{"formula": "Al vacancy near the interface of Al0.5Ga0.5N strained in-plane to the GaN(0001) lattice", "case": "3.5 Å into the Al0.5Ga0.5N from interface 2, the N face, (000-1), of GaN against Al0.5Ga0.5N, at a site bonded to 4 N", "xc": "HISS", "remark": "one site in one model; shallow levels aren't counted; the defect moves or rebonds away from this site; a broken-symmetry spin state", "lowest-energy charge state with the Fermi level at the GaN valence band edge [e]": 4, "stable charge state at the CBM of GaN [e]": -3}
{"formula": "H_i near the SiO2/GaN(1-100) interface", "case": "0.1 Å into the amorphous SiO2 from interface 1, bonded to 1 N at charge +1, bonded to 1 N at charge -1", "xc": "TASK", "remark": "one site in one model; shallow levels aren't counted; the H stays a proton, with its electrons on the stack's own atoms; its depth differs with its charge", "lowest-energy charge state with the Fermi level at the GaN valence band edge [e]": 1, "stable charge state at the CBM of GaN [e]": -1}